Relaxed structures from a DFT study of Mo on Mg's site in MgZnO2 (Pmc21)

They can include metastable forms and reference structures, such as a clean host or a free molecule. Learned potentials proposed many of the starting structures, and made any amorphous part.

A periodic cell (Mg15MoO32Zn16, charge +2, atomic moments summing to 1.9 μB), relaxed in r2SCAN with forces of up to 0.50 eV/Å left:
64
Lattice="-6.5291 5.614 5.1527 -6.5291 5.614 -5.1527 -6.5291 -5.614 5.1527" pbc="T T T"
Mg -6.526 4.566 -2.52
O -8.177 3.746 -1.98
O -4.875 3.745 -1.979
O -9.807 6.527 -1.956
Zn -11.416 3.848 -0.056
Zn -11.322 9.285 -0.06
Mg -9.714 0.938 -0.042
Mg -3.338 0.94 -0.041
Mg -6.527 0.973 -0.007
Zn -4.9 3.749 0.011
Zn -8.153 3.75 0.01
Mg -13.055 6.568 0.013
Mg -9.786 6.561 0.024
Mo -13.054 0.944 0.271
O -11.384 1.877 0.574
O -8.152 1.878 0.596
O -4.902 1.876 0.596
O -13.056 4.675 0.612
O -9.795 4.685 0.6
O -6.527 4.75 0.577
O -11.42 7.47 0.595
O -13.056 10.263 0.601
Mg -9.786 -0.958 2.575
Mg -3.266 -0.956 2.574
Mg -6.526 -0.939 2.556
Zn -8.136 1.868 2.577
Zn -4.915 1.867 2.578
Mg -13.056 4.672 2.592
Mg -9.789 4.665 2.564
Mg -6.526 4.667 2.562
Zn -14.689 7.48 2.581
Zn -11.423 7.48 2.581
Zn -14.782 1.919 2.667
Zn -11.325 1.92 2.666
O -13.053 0.922 2.917
O -8.146 -1.874 3.144
O -4.905 -1.874 3.142
O -8.153 3.765 3.146
O -4.899 3.764 3.147
O -9.772 0.913 3.196
O -6.526 0.915 3.197
O -14.691 3.767 3.178
O -11.418 3.768 3.176
O -16.337 6.533 3.159
O -13.055 6.544 3.175
O -9.774 6.534 3.159
Mg -13.055 0.965 5.026
Zn -8.168 -1.77 5.098
Zn -8.26 3.671 5.092
Mg -9.796 0.945 5.176
Zn -14.676 3.759 5.176
Zn -11.436 3.758 5.174
O -8.194 -3.74 5.728
O -14.654 1.851 5.722
O -11.456 1.851 5.721
O -8.162 1.856 5.747
O -13.055 4.715 5.745
O -9.787 -0.93 5.754
O -16.331 4.707 5.754
O -9.78 4.708 5.752
Mg -9.791 -0.95 7.717
Zn -14.698 1.876 7.709
Zn -11.413 1.875 7.708
O -13.055 0.917 8.542

A periodic cell (Mg15MoO32Zn16, charge +3, atomic moments summing to 0.9 μB), relaxed in r2SCAN with forces of up to 0.31 eV/Å left:
64
Lattice="-6.5291 5.614 5.1527 -6.5291 5.614 -5.1527 -6.5291 -5.614 5.1527" pbc="T T T"
Mg -9.79 4.66 -2.576
Mg -6.526 4.59 -2.504
O -8.172 3.747 -1.987
O -4.879 3.746 -1.986
O -9.807 6.529 -1.965
Zn -11.406 3.889 -0.054
Zn -11.308 9.275 -0.052
Mg -9.688 0.91 -0.043
Mg -3.365 0.911 -0.044
Mg -6.526 0.974 0.002
Zn -8.151 3.74 0.002
Zn -4.904 3.742 0.002
Mg -13.055 6.571 0.015
Mg -9.797 6.553 0.016
Mo -13.057 0.994 0.17
O -11.434 1.787 0.536
O -8.155 1.875 0.601
O -4.897 1.877 0.601
O -13.054 4.662 0.615
O -9.788 4.68 0.601
O -6.528 4.738 0.585
O -11.424 7.47 0.601
O -13.053 10.384 0.611
Mg -9.792 -0.953 2.577
Mg -6.525 -0.935 2.553
Zn -8.129 1.872 2.58
Zn -4.92 1.871 2.58
Mg -6.526 4.635 2.552
Mg -13.054 4.672 2.596
Mg -9.783 4.658 2.562
Zn -14.677 7.478 2.587
Zn -11.436 7.478 2.586
Zn -14.765 1.907 2.741
Zn -11.341 1.906 2.738
O -13.054 0.934 2.962
O -8.145 -1.874 3.157
O -4.907 -1.875 3.16
O -9.771 0.915 3.189
O -6.525 0.913 3.202
O -14.694 3.764 3.162
O -11.415 3.762 3.162
O -8.148 3.768 3.165
O -4.904 3.768 3.165
O -16.342 6.53 3.161
O -13.056 6.537 3.185
O -9.77 6.53 3.16
Zn -8.174 -1.718 5.095
Mg -13.055 0.953 5.057
Zn -8.277 3.662 5.1
Mg -9.784 0.94 5.17
Zn -14.672 3.766 5.163
Zn -11.44 3.763 5.162
O -8.147 -3.821 5.682
O -14.663 1.851 5.703
O -11.447 1.851 5.706
O -13.054 4.708 5.744
O -9.794 -0.934 5.753
O -8.158 1.858 5.754
O -16.325 4.692 5.759
O -9.787 4.693 5.759
Mg -9.798 -0.956 7.714
Zn -14.783 1.928 7.652
Zn -11.331 1.927 7.655
O -13.056 0.928 8.579

A periodic cell (Mg15MoO32Zn16), relaxed in r2SCAN with forces of up to 0.14 eV/Å left:
64
Lattice="-6.5291 5.614 5.1527 -6.5291 5.614 -5.1527 -6.5291 -5.614 5.1527" pbc="T T T"
Mg -6.52 4.601 -2.556
Mg -9.773 4.655 -2.586
O -8.157 3.738 -1.986
O -4.885 3.735 -1.98
O -9.824 6.509 -1.932
Zn -11.423 3.809 -0.058
Zn -11.312 9.28 -0.07
Mg -9.795 0.958 -0.031
Mg -6.531 0.959 -0.018
Mg -3.275 0.959 -0.019
Zn -8.16 3.737 0.008
Zn -4.894 3.741 0.011
Mg -9.777 6.545 0.04
Mg -13.052 6.581 0.002
Mo -13.158 0.852 0.337
O -11.418 1.925 0.54
O -8.167 1.849 0.57
O -4.895 1.853 0.573
O -13.05 4.708 0.61
O -9.789 4.681 0.609
O -6.525 4.718 0.588
O -11.406 7.454 0.599
O -13.015 10.151 0.578
Mg -9.796 -0.967 2.57
Mg -6.522 -0.959 2.558
Zn -8.16 1.841 2.557
Zn -4.913 1.838 2.561
Zn -11.386 1.881 2.57
Mg -9.793 4.646 2.571
Mg -6.519 4.639 2.574
Mg -13.049 4.659 2.583
Zn -14.687 7.473 2.571
Zn -11.41 7.469 2.586
Zn -14.779 1.919 2.714
O -8.15 -1.887 3.139
O -4.888 -1.859 3.121
O -13.088 0.916 3.064
O -8.16 3.729 3.12
O -4.875 3.729 3.119
O -9.795 0.901 3.186
O -6.536 0.9 3.186
O -11.423 3.744 3.171
O -14.689 3.791 3.2
O -16.313 6.523 3.163
O -13.047 6.532 3.169
O -9.768 6.518 3.176
Zn -8.15 -1.773 5.106
Mg -13.049 0.957 5.092
Zn -8.23 3.687 5.085
Mg -9.81 0.953 5.16
Zn -11.426 3.743 5.167
Zn -14.673 3.756 5.194
O -9.79 -0.917 5.744
O -8.171 1.847 5.733
O -9.774 4.713 5.747
O -8.208 -3.655 5.822
O -14.661 1.849 5.754
O -11.445 1.854 5.752
O -16.323 4.708 5.755
O -13.045 4.712 5.75
Mg -9.785 -0.947 7.709
Zn -14.639 1.823 7.762
Zn -11.436 1.85 7.766
O -13.021 0.857 8.493

A periodic cell (Mg15MoO32Zn16, atomic moments summing to 1.9 μB), relaxed in r2SCAN with forces of up to 0.24 eV/Å left:
64
Lattice="-6.5291 5.614 5.1527 -6.5291 5.614 -5.1527 -6.5291 -5.614 5.1527" pbc="T T T"
Mg -6.525 4.554 -2.495
O -8.184 3.735 -1.979
O -4.868 3.733 -1.979
O -9.811 6.522 -1.961
Zn -11.417 3.849 -0.056
Zn -11.322 9.291 -0.058
Mg -9.728 0.948 -0.041
Mg -3.325 0.948 -0.041
Mg -6.526 0.977 -0.012
Zn -8.155 3.757 0.014
Zn -4.897 3.757 0.014
Mg -13.055 6.572 0.004
Mg -9.783 6.562 0.015
Mo -13.056 0.901 0.31
O -11.4 1.882 0.562
O -8.154 1.877 0.586
O -4.898 1.877 0.587
O -13.055 4.693 0.613
O -9.79 4.696 0.605
O -6.526 4.751 0.587
O -11.418 7.466 0.585
O -13.051 10.219 0.634
Mg -9.788 -0.957 2.572
Mg -3.264 -0.957 2.571
Mg -6.526 -0.941 2.55
Zn -8.142 1.865 2.572
Zn -4.913 1.864 2.573
Mg -13.056 4.673 2.587
Mg -9.784 4.67 2.564
Mg -6.526 4.679 2.568
Zn -14.694 7.472 2.574
Zn -11.419 7.47 2.574
Zn -14.766 1.912 2.668
Zn -11.344 1.913 2.665
O -13.055 0.897 2.957
O -8.148 -1.867 3.137
O -4.904 -1.866 3.137
O -8.15 3.763 3.141
O -4.901 3.762 3.14
O -9.772 0.908 3.192
O -6.528 0.911 3.192
O -14.695 3.776 3.167
O -11.415 3.776 3.166
O -16.339 6.532 3.163
O -13.057 6.54 3.176
O -9.772 6.532 3.163
Mg -13.055 0.967 5.042
Zn -8.165 -1.765 5.097
Zn -8.254 3.68 5.096
Mg -9.799 0.949 5.167
Zn -14.676 3.763 5.169
Zn -11.434 3.762 5.168
O -8.183 -3.73 5.716
O -14.661 1.857 5.71
O -11.449 1.857 5.711
O -8.162 1.854 5.737
O -13.055 4.728 5.743
O -9.79 -0.916 5.757
O -16.331 4.721 5.756
O -9.778 4.721 5.755
Mg -9.797 -0.944 7.716
Zn -14.681 1.869 7.707
Zn -11.431 1.87 7.708
O -13.055 0.908 8.568

A periodic cell (Mg15MoO32Zn16, charge +3, atomic moments summing to 0.9 μB), relaxed in r2SCAN with forces of up to 0.21 eV/Å left:
64
Lattice="-6.5291 5.614 5.1527 -6.5291 5.614 -5.1527 -6.5291 -5.614 5.1527" pbc="T T T"
Mg -9.792 4.663 -2.574
Mg -6.526 4.607 -2.486
O -8.173 3.746 -1.992
O -4.879 3.746 -1.994
O -9.807 6.533 -1.971
Mg -9.683 0.911 -0.037
Mg -3.367 0.912 -0.037
Mg -6.525 0.975 0.006
Zn -8.149 3.745 -0.003
Zn -4.905 3.746 -0.005
Zn -11.402 3.881 -0.042
Mg -13.056 6.563 0.011
Mg -9.796 6.552 0.01
Zn -11.3 9.268 -0.044
Mo -13.052 0.984 0.109
O -11.443 1.777 0.518
O -8.153 1.882 0.603
O -4.898 1.882 0.602
O -13.055 4.656 0.614
O -9.784 4.68 0.602
O -6.526 4.739 0.58
O -11.426 7.464 0.601
O -13.064 10.406 0.626
Mg -6.526 4.627 2.537
Mg -9.789 -0.95 2.579
Mg -6.526 -0.938 2.555
Zn -8.129 1.877 2.582
Zn -4.921 1.874 2.581
Mg -13.055 4.671 2.594
Mg -9.779 4.659 2.564
Zn -14.676 7.476 2.589
Zn -11.436 7.475 2.588
Zn -14.751 1.897 2.739
Zn -11.36 1.898 2.745
O -13.054 0.934 3.019
O -8.146 -1.873 3.17
O -4.906 -1.874 3.168
O -9.773 0.92 3.18
O -6.525 0.912 3.198
O -14.696 3.761 3.153
O -11.414 3.761 3.153
O -8.143 3.774 3.175
O -4.909 3.773 3.176
O -16.342 6.53 3.168
O -13.055 6.535 3.188
O -9.769 6.531 3.167
Zn -8.178 -1.734 5.112
Mg -13.056 0.96 5.07
Zn -8.279 3.659 5.109
Mg -9.784 0.938 5.161
Zn -14.673 3.766 5.152
Zn -11.439 3.766 5.153
O -8.138 -3.843 5.681
O -14.67 1.856 5.707
O -11.44 1.855 5.705
O -13.056 4.707 5.744
O -9.796 -0.934 5.754
O -8.155 1.852 5.754
O -16.326 4.693 5.761
O -9.788 4.694 5.76
Zn -14.796 1.939 7.648
Zn -11.311 1.939 7.645
Mg -9.802 -0.955 7.716
O -13.056 0.932 8.535

A periodic cell (Mg39MoO80Zn40, charge +4), relaxed in r2SCAN with forces of up to 0.17 eV/Å left:
160
Lattice="13.0582 0 0 6.5291 5.614 -10.3053 6.5291 11.228 5.1527" pbc="T T T"
Mg 9.813 4.626 -7.695
Mg 13.058 4.646 -7.716
Mg 16.301 4.625 -7.696
Zn 11.457 7.5 -7.689
Zn 14.657 7.499 -7.69
Mg 9.819 10.298 -7.707
Mg 13.057 10.286 -7.722
Mg 16.295 10.299 -7.708
Mg 19.586 10.313 -7.689
Mg 6.527 4.595 -7.505
Zn 8.212 7.507 -7.385
Zn 17.9 7.507 -7.387
O 6.527 6.529 -7.185
O 17.948 9.389 -7.165
O 21.224 9.39 -7.162
O 9.811 6.508 -7.119
O 13.057 6.512 -7.111
O 16.304 6.507 -7.119
O 11.43 9.371 -7.131
O 14.685 9.371 -7.133
O 13.06 12.162 -7.114
O 16.315 12.162 -7.106
O 19.587 12.174 -7.123
O 22.863 12.163 -7.106
Zn 11.442 3.745 -5.178
Zn 14.672 3.74 -5.178
Mg 19.587 12.198 -5.154
Zn 14.946 14.803 -5.21
Zn 24.229 14.804 -5.214
Zn 4.859 3.69 -5.128
Zn 8.193 3.691 -5.128
Mg 6.529 6.538 -5.105
Mg 9.84 6.536 -5.117
Mg 16.276 6.535 -5.116
Mg 13.059 6.558 -5.141
Zn 11.441 9.344 -5.137
Zn 14.674 9.347 -5.139
Zn 8.168 9.38 -5.122
Zn 17.944 9.377 -5.124
Mg 9.785 12.14 -5.135
Mg 16.334 12.14 -5.135
Mg 13.059 12.151 -5.148
Zn 18 14.963 -5.135
Zn 21.177 14.961 -5.133
O 6.527 4.65 -4.61
O 8.175 7.458 -4.64
O 17.94 7.457 -4.639
O 19.585 10.312 -4.584
O 17.945 13.092 -4.572
O 21.231 13.09 -4.572
O 9.81 4.66 -4.537
O 13.058 4.674 -4.542
O 16.303 4.659 -4.536
O 11.441 7.463 -4.547
O 14.676 7.465 -4.549
O 9.8 10.283 -4.548
O 13.057 10.299 -4.532
O 16.316 10.283 -4.549
O 11.432 13.06 -4.542
O 14.686 13.059 -4.542
O 16.319 15.937 -4.513
O 19.588 15.949 -4.53
O 22.857 15.937 -4.514
O 13.057 16.08 -4.484
Zn 11.165 1.991 -2.69
Zn 14.949 1.988 -2.686
Zn 4.937 1.856 -2.566
Zn 8.118 1.855 -2.569
Mg 6.527 4.636 -2.61
Mg 9.771 4.687 -2.573
Mg 13.057 4.669 -2.594
Mg 16.343 4.686 -2.573
Zn 8.167 7.481 -2.608
Zn 11.444 7.489 -2.56
Zn 14.673 7.49 -2.563
Zn 17.951 7.48 -2.608
Mg 9.802 10.248 -2.577
Mg 16.315 10.248 -2.578
Mg 13.058 10.259 -2.563
Mg 19.586 10.266 -2.607
Zn 17.958 13.075 -2.59
Zn 21.216 13.073 -2.59
Zn 11.424 13.053 -2.546
Zn 14.69 13.053 -2.546
O 4.891 3.737 -1.995
O 8.164 3.736 -1.997
O 11.428 3.74 -1.955
O 14.685 3.739 -1.955
O 6.53 6.516 -2.038
O 9.792 6.538 -1.977
O 16.324 6.538 -1.977
O 8.154 9.352 -2.022
O 11.429 9.358 -1.97
O 14.688 9.358 -1.97
O 17.962 9.351 -2.021
O 9.784 12.125 -1.991
O 13.058 12.134 -1.952
O 16.332 12.125 -1.993
O 19.587 12.13 -1.997
O 11.401 14.948 -1.979
O 14.713 14.949 -1.98
O 17.966 14.953 -1.987
O 21.207 14.951 -1.988
O 13.059 6.504 -1.935
Mg 3.372 0.917 0.016
Mg 9.687 0.917 0.014
Mg 6.53 0.978 0.04
Zn 4.927 3.763 -0.005
Zn 8.127 3.763 -0.007
Zn 11.396 3.986 -0.028
Zn 14.716 3.987 -0.029
Mg 6.53 6.584 -0.05
Mg 9.767 6.615 -0.004
Mg 13.059 6.628 0.031
Mg 16.35 6.614 -0.004
Zn 8.164 9.367 -0.043
Zn 11.432 9.357 0.012
Zn 14.691 9.357 0.012
Zn 17.957 9.367 -0.043
Mg 9.796 12.151 -0.04
Mg 13.059 12.152 0.016
Mg 16.322 12.152 -0.041
Mg 19.588 12.171 -0.049
Mo 13.059 0.917 0.088
O 11.555 1.774 0.548
O 1.504 1.773 0.552
O 4.897 1.894 0.62
O 8.163 1.894 0.62
O 3.287 4.714 0.615
O 6.528 4.726 0.603
O 9.767 4.715 0.614
O 13.057 4.697 0.628
O 8.138 7.501 0.584
O 11.407 7.472 0.607
O 14.711 7.472 0.609
O 17.981 7.501 0.583
O 9.781 10.305 0.598
O 13.061 10.293 0.632
O 16.34 10.306 0.598
O 19.589 10.329 0.604
O 11.411 13.049 0.611
O 14.707 13.049 0.609
O 17.965 13.068 0.592
O 21.21 13.065 0.594
Mg 6.531 10.116 2.512
Mg 9.806 10.261 2.549
Mg 16.312 10.261 2.549
Zn 4.901 7.448 2.554
Zn 8.163 7.448 2.555
Zn 11.417 7.499 2.594
Zn 14.7 7.498 2.595
Mg 13.06 10.257 2.596
O 8.167 9.374 3.194
O 11.415 9.381 3.196
O 14.704 9.381 3.197
O 17.952 9.375 3.192
O 9.786 12.127 3.229
O 13.057 12.13 3.223
O 16.33 12.128 3.227
O 19.592 12.048 3.471

A periodic cell (Mg39MoO80Zn40, charge +2, atomic moments summing to 1.9 μB), relaxed in r2SCAN with forces of up to 0.11 eV/Å left:
160
Lattice="13.0582 0 0 6.5291 5.614 -10.3053 6.5291 11.228 5.1527" pbc="T T T"
Mg 6.53 4.551 -7.656
Mg 9.816 4.635 -7.725
Mg 13.059 4.646 -7.729
Mg 16.301 4.632 -7.723
Zn 11.455 7.501 -7.727
Zn 14.663 7.499 -7.725
Mg 9.815 10.302 -7.736
Mg 13.058 10.286 -7.734
Mg 16.299 10.3 -7.736
Mg 19.584 10.3 -7.719
Zn 8.258 7.53 -7.621
Zn 17.859 7.524 -7.619
O 6.53 6.523 -7.39
O 17.944 9.389 -7.163
O 21.226 9.393 -7.163
O 9.819 6.513 -7.135
O 13.058 6.519 -7.13
O 16.297 6.51 -7.132
O 11.426 9.374 -7.143
O 14.688 9.372 -7.142
O 13.056 12.157 -7.124
O 16.308 12.161 -7.127
O 19.582 12.163 -7.137
O 22.859 12.162 -7.128
Mg 6.53 6.559 -5.261
Zn 4.873 3.717 -5.159
Zn 8.19 3.717 -5.16
Zn 11.442 3.725 -5.163
Zn 14.676 3.722 -5.161
Mg 13.058 6.562 -5.157
Mg 13.057 12.166 -5.156
Mg 16.326 12.164 -5.155
Mg 19.586 12.195 -5.165
Mg 22.846 12.166 -5.157
Zn 14.802 14.888 -5.198
Zn 24.373 14.889 -5.196
Zn 17.969 14.968 -5.158
Zn 21.204 14.971 -5.159
Mg 9.819 6.549 -5.149
Mg 16.297 6.547 -5.146
Zn 8.166 9.37 -5.146
Zn 11.428 9.354 -5.147
Zn 14.681 9.353 -5.147
Zn 17.943 9.369 -5.146
O 8.151 7.455 -4.657
O 17.966 7.455 -4.655
O 6.532 4.697 -4.65
O 9.809 4.676 -4.564
O 13.059 4.687 -4.557
O 16.31 4.674 -4.563
O 11.431 7.47 -4.57
O 14.684 7.469 -4.569
O 9.792 10.301 -4.55
O 19.584 10.312 -4.583
O 11.426 13.073 -4.559
O 14.689 13.073 -4.558
O 17.948 13.091 -4.576
O 21.224 13.093 -4.577
O 13.056 10.304 -4.547
O 16.319 10.3 -4.549
O 13.059 15.89 -4.54
O 16.315 15.937 -4.545
O 19.587 15.935 -4.55
O 22.86 15.936 -4.544
Zn 4.91 1.864 -2.592
Zn 8.152 1.862 -2.594
Zn 11.401 1.878 -2.568
Zn 14.714 1.878 -2.568
Mg 6.53 4.657 -2.649
Mg 9.79 4.656 -2.597
Mg 13.058 4.665 -2.598
Mg 16.327 4.655 -2.595
Zn 8.151 7.472 -2.636
Zn 11.428 7.483 -2.581
Zn 14.682 7.483 -2.58
Zn 17.963 7.473 -2.633
Mg 9.792 10.256 -2.574
Mg 13.058 10.257 -2.576
Mg 16.325 10.255 -2.573
Mg 19.587 10.261 -2.608
Zn 11.413 13.051 -2.567
Zn 14.705 13.053 -2.565
Zn 17.96 13.078 -2.591
Zn 21.215 13.077 -2.592
O 8.155 3.749 -2.022
O 11.432 3.745 -1.988
O 14.684 3.745 -1.987
O 4.905 3.751 -2.02
O 6.529 6.519 -2.026
O 9.782 6.527 -2.007
O 13.055 6.52 -1.969
O 16.33 6.528 -2.007
O 8.151 9.345 -2.017
O 17.966 9.345 -2.014
O 11.425 9.358 -1.99
O 14.691 9.358 -1.989
O 9.777 12.128 -1.97
O 13.059 12.134 -1.977
O 16.34 12.128 -1.97
O 19.588 12.125 -1.99
O 11.401 14.949 -2.002
O 14.718 14.951 -2.003
O 17.966 14.956 -1.99
O 21.209 14.955 -1.989
Mg 3.342 0.937 -0.029
Mg 9.719 0.935 -0.028
Mg 6.531 0.965 -0.001
Zn 4.926 3.764 -0.028
Zn 8.14 3.763 -0.032
Zn 11.404 3.863 -0.035
Zn 14.714 3.866 -0.033
Mg 6.531 6.578 -0.047
Mg 9.777 6.595 -0.03
Mg 13.058 6.59 0.001
Mg 16.34 6.594 -0.03
Zn 8.152 9.369 -0.026
Zn 11.431 9.357 -0.001
Zn 14.696 9.356 -0.001
Zn 17.971 9.365 -0.022
Mg 9.782 12.173 -0.001
Mg 13.061 12.166 -0.005
Mg 16.34 12.172 -0.002
Mg 19.589 12.172 -0.033
Mo 13.059 0.94 0.295
O 1.656 1.872 0.575
O 4.906 1.885 0.586
O 8.156 1.885 0.587
O 11.405 1.871 0.575
O 3.284 4.709 0.591
O 6.533 4.717 0.596
O 9.779 4.709 0.59
O 13.058 4.685 0.606
O 8.149 7.488 0.569
O 11.415 7.468 0.581
O 14.701 7.467 0.582
O 17.969 7.485 0.569
O 9.787 10.303 0.588
O 13.062 10.3 0.604
O 16.337 10.303 0.589
O 19.59 10.33 0.634
O 11.423 13.072 0.579
O 14.7 13.072 0.577
O 17.98 13.07 0.625
O 21.198 13.068 0.625
Zn 4.903 7.478 2.55
Mg 9.798 10.266 2.548
Mg 16.32 10.264 2.549
Zn 8.148 7.481 2.55
Zn 11.412 7.491 2.571
Zn 14.692 7.491 2.572
Mg 6.529 10.269 2.595
Mg 13.058 10.266 2.573
O 8.16 9.377 3.165
O 11.419 9.374 3.165
O 14.697 9.374 3.165
O 17.957 9.376 3.165
O 9.787 12.138 3.175
O 13.06 12.141 3.18
O 16.331 12.136 3.175
O 19.587 12.141 3.428

A periodic cell (Mg39MoO80Zn40, charge +3, atomic moments summing to 0.9 μB), relaxed in r2SCAN with forces of up to 0.17 eV/Å left:
160
Lattice="13.0582 0 0 6.5291 5.614 -10.3053 6.5291 11.228 5.1527" pbc="T T T"
Mg 9.815 4.629 -7.708
Mg 13.058 4.643 -7.726
Mg 16.301 4.627 -7.711
Zn 11.459 7.499 -7.712
Zn 14.659 7.496 -7.712
Mg 9.822 10.304 -7.717
Mg 13.057 10.288 -7.727
Mg 16.291 10.304 -7.717
Mg 19.584 10.304 -7.7
Mg 6.529 4.597 -7.599
Zn 8.23 7.515 -7.492
Zn 17.881 7.513 -7.499
O 6.528 6.544 -7.262
O 17.942 9.388 -7.169
O 21.228 9.391 -7.169
O 9.815 6.511 -7.128
O 13.057 6.511 -7.12
O 16.299 6.508 -7.126
O 11.43 9.37 -7.138
O 14.684 9.368 -7.138
O 13.057 12.161 -7.116
O 16.304 12.168 -7.115
O 19.584 12.166 -7.133
O 22.867 12.167 -7.115
Zn 11.443 3.737 -5.17
Zn 14.675 3.733 -5.172
Mg 6.528 6.552 -5.17
Mg 19.586 12.19 -5.162
Zn 14.836 14.87 -5.186
Zn 24.343 14.872 -5.191
Zn 4.872 3.713 -5.142
Zn 8.187 3.71 -5.14
Mg 9.83 6.542 -5.131
Mg 16.286 6.541 -5.13
Mg 13.058 6.557 -5.147
Zn 11.436 9.348 -5.144
Zn 14.676 9.349 -5.143
Zn 8.172 9.374 -5.136
Zn 17.94 9.371 -5.136
Mg 9.796 12.162 -5.143
Mg 13.058 12.16 -5.148
Mg 16.321 12.16 -5.143
Zn 17.982 14.955 -5.143
Zn 21.193 14.955 -5.145
O 6.53 4.678 -4.615
O 8.168 7.459 -4.642
O 11.437 7.465 -4.558
O 14.679 7.466 -4.558
O 17.949 7.458 -4.639
O 9.799 10.296 -4.553
O 16.315 10.295 -4.552
O 19.585 10.305 -4.59
O 17.947 13.083 -4.574
O 21.226 13.083 -4.575
O 9.811 4.668 -4.547
O 13.06 4.677 -4.542
O 16.306 4.667 -4.547
O 13.057 10.303 -4.539
O 11.436 13.08 -4.548
O 14.68 13.078 -4.547
O 16.321 15.923 -4.527
O 19.588 15.936 -4.543
O 22.855 15.922 -4.529
O 13.055 16.026 -4.5
Zn 4.92 1.864 -2.589
Zn 8.133 1.86 -2.589
Zn 11.294 1.931 -2.634
Zn 14.831 1.936 -2.635
Mg 6.529 4.649 -2.619
Mg 9.781 4.668 -2.581
Mg 13.057 4.665 -2.588
Mg 16.335 4.67 -2.581
Zn 8.162 7.476 -2.615
Zn 11.436 7.485 -2.568
Zn 14.677 7.485 -2.57
Zn 17.956 7.477 -2.613
Mg 9.799 10.253 -2.578
Mg 13.059 10.257 -2.568
Mg 16.318 10.252 -2.577
Mg 19.587 10.259 -2.613
Zn 11.424 13.062 -2.553
Zn 14.694 13.062 -2.552
Zn 17.957 13.073 -2.592
Zn 21.217 13.072 -2.593
O 4.897 3.743 -2.003
O 8.16 3.741 -2.005
O 11.429 3.739 -1.96
O 14.686 3.741 -1.96
O 6.53 6.521 -2.025
O 9.788 6.529 -1.987
O 16.326 6.531 -1.987
O 8.154 9.351 -2.019
O 11.427 9.357 -1.98
O 14.69 9.356 -1.979
O 17.963 9.35 -2.017
O 9.785 12.129 -1.984
O 13.058 12.133 -1.965
O 16.332 12.128 -1.983
O 19.587 12.123 -2
O 11.407 14.96 -1.99
O 14.709 14.96 -1.989
O 17.967 14.951 -1.988
O 21.207 14.95 -1.989
O 13.057 6.509 -1.947
Mg 3.374 0.903 -0.018
Mg 9.686 0.903 -0.021
Mg 6.53 0.965 0.013
Zn 4.928 3.757 -0.012
Zn 8.131 3.756 -0.015
Zn 11.388 3.914 -0.019
Zn 14.721 3.916 -0.019
Mg 6.53 6.583 -0.041
Mg 9.769 6.604 -0.012
Mg 13.058 6.6 0.021
Mg 16.347 6.603 -0.012
Zn 8.155 9.37 -0.033
Zn 11.432 9.353 0.006
Zn 14.693 9.351 0.006
Zn 17.967 9.368 -0.03
Mg 9.792 12.162 -0.024
Mg 13.059 12.158 0.004
Mg 16.329 12.162 -0.022
Mg 19.589 12.172 -0.049
Mo 13.06 0.988 0.154
O 1.612 1.78 0.541
O 11.446 1.777 0.546
O 4.903 1.882 0.6
O 8.158 1.881 0.599
O 3.286 4.707 0.607
O 6.53 4.72 0.601
O 9.769 4.709 0.608
O 13.055 4.671 0.619
O 8.143 7.498 0.582
O 11.412 7.465 0.596
O 14.705 7.463 0.598
O 17.974 7.495 0.581
O 9.785 10.303 0.592
O 13.061 10.294 0.617
O 16.337 10.302 0.592
O 19.59 10.335 0.625
O 11.418 13.065 0.588
O 14.702 13.063 0.588
O 17.974 13.068 0.603
O 21.205 13.066 0.603
Mg 9.802 10.258 2.548
Mg 16.315 10.258 2.547
Zn 4.907 7.478 2.56
Zn 8.147 7.482 2.561
Zn 11.412 7.494 2.584
Zn 14.7 7.493 2.587
Mg 6.53 10.23 2.563
Mg 13.058 10.26 2.584
O 8.156 9.39 3.188
O 11.417 9.376 3.182
O 14.699 9.376 3.181
O 17.961 9.389 3.184
O 9.788 12.13 3.191
O 13.056 12.136 3.196
O 16.329 12.131 3.188
O 19.589 12.153 3.429

A periodic cell (Mg15MoO32Zn16, charge +4), relaxed in HSE06 with forces of up to 0.51 eV/Å left:
64
Lattice="-6.5291 5.614 5.1527 -6.5291 5.614 -5.1527 -6.5291 -5.614 5.1527" pbc="T T T"
Mg -9.778 4.683 -2.579
Mg -6.526 4.628 -2.408
O -8.176 3.742 -2.004
O -4.875 3.742 -2.005
O -9.792 6.541 -1.975
Zn -11.421 3.949 -0.064
Zn -11.187 9.209 -0.074
Mo -13.052 0.904 0.028
Mg -9.692 0.918 -0.027
Mg -3.363 0.917 -0.028
Mg -6.526 0.984 0.01
Zn -8.166 3.731 -0.02
Zn -4.887 3.732 -0.021
Mg -9.791 6.528 0.002
Mg -13.055 6.594 0.008
O -11.576 1.755 0.508
O -8.163 1.882 0.604
O -4.889 1.883 0.603
O -13.055 4.689 0.609
O -9.788 4.667 0.598
O -6.526 4.706 0.56
O -11.408 7.453 0.608
O -13.055 10.482 0.615
Mg -6.527 4.506 2.49
Mg -9.803 -0.928 2.574
Mg -6.526 -0.928 2.551
Zn -8.141 1.848 2.573
Zn -4.911 1.847 2.572
Mg -13.055 4.685 2.588
Mg -9.784 4.66 2.558
Zn -14.656 7.473 2.594
Zn -11.455 7.473 2.593
Zn -14.719 1.902 2.838
Zn -11.392 1.902 2.833
O -13.055 0.935 3.115
O -8.152 -1.864 3.162
O -4.901 -1.864 3.162
O -9.79 0.929 3.179
O -6.526 0.921 3.198
O -14.691 3.771 3.153
O -11.419 3.771 3.154
O -8.158 3.751 3.178
O -4.894 3.751 3.177
O -16.332 6.529 3.184
O -13.055 6.54 3.195
O -9.777 6.529 3.184
Zn -8.16 -1.659 5.087
Mg -13.055 0.954 5.147
Zn -8.391 3.598 5.08
Zn -14.647 3.798 5.143
Zn -11.463 3.797 5.144
Mg -9.79 0.916 5.156
O -8.008 -3.856 5.659
O -14.686 1.876 5.698
O -11.425 1.876 5.698
O -9.794 -0.946 5.75
O -8.172 1.84 5.761
O -16.313 4.704 5.759
O -13.055 4.723 5.752
O -9.797 4.704 5.76
Zn -14.931 2.001 7.597
Zn -11.181 2 7.599
Mg -9.797 -0.953 7.711
O -13.05 0.829 8.581
